DFT results

PET-MAD-S 1.6 (machine-learned potential) run on rock-salt GaTe (Fm-3m), +6.75% shear strain between [001] and [110] finished: strain-induced change in total energy = 9.145 meV atom⁻¹, tangential stress = 1.706 GPa